Formula  Space group  Case  Method  Result
Ge3N4  P31c, No. 159  under biaxial strain of -1% in the (10-10) plane  DFT-PBEsol  strain energy E_s 2.619 meV atom⁻¹; half-trace of the in-plane stress tensor (compression negative) -3.365 GPa
europium bismuth tantalum oxide EuBi2Ta2O9  Aea2, No. 41  -  PBE+U  largest atomic spin magnetic moment 6.710 Bohr magnetons
AgGaSSe  R3m, No. 160  -  r2SCAN+D3(BJ)  electronic density of states near the Fermi level (within about 0.2 eV) 0.380 states/eV per atom
ZrNbGe2Si2  C2, No. 5  -  DFT (LDA)  electronic density of states near the Fermi level (within about 0.2 eV) 0.255 states/eV per atom